First-principles data

TaOFCl monolayer, NbOI₂ structure type, alternately Cl- and F-bridged, dimerized across Cl, in a form with no polar shift, on its own relaxed lattice / r²SCAN (remark: not checked against measurements; it has no polar well) / E − E_polar 0.0 meV per 8-atom cell
2D TaOBrI (NbOI₂ prototype), Br top / I bottom, in a form with no polar shift, on its own relaxed lattice / GGA-PBEsol (remark: not checked against measurements; it has no polar well) / E − E_polar 0.0 meV per 8-atom cell
2D NbOFCl (NbOI₂ prototype), F top / Cl bottom, in a form with the cell's two metals shifted opposite ways, on its own relaxed lattice / r²SCAN (remark: not checked against measurements) / E − E_polar -6.1 meV per 8-atom cell